With r2SCAN+D3(BJ), we obtain for P_Sb^× in Ca2Sc2Sb2P [I4/mmm] (supercell size: 35 atoms, reference: pure elements) a ΔEf of 0.17 eV.

Calculations on V_Te^× (site 1 of 3) in Sb2SSeTe [P1] (supercell size: 30 atoms, reference: pure elements) with BEEF-vdW (remark: doubtful: it includes the strain energy of another functional's geometry) yield a ΔEf of 0.84 eV.